Simulation summary

r2SCAN shifted to the HSE06 gap gives BaBe(AsO4)F [Cc] a long-wavelength refractive index of 1.69, an electronic dielectric constant of 2.84, a refractive index n (λ = 589 nm) of 1.70, a Δn(λ → ∞) of 0.009, a 589 nm birefringence of 0.010 and a ν_d of 65.